First-principles data

the aqueous cleavage of the Si-Cl bond of SiH2(SiH3)-Cl (a cluster model of silicon after a halogen's etch) by water (helped by HF), 3 further explicit waters, etchant at 1 mol/L, associative path by PBE0-D3(BJ)/SMD//B3LYP-D4 (remark: this method missed its lab check; the change with temperature is unreliable; rough, as its top isn't a saddle) => log10 of the pseudo-first-order Eyring rate constant per bond in s⁻¹ at 80 °C and 1 mol/L etchant 6.1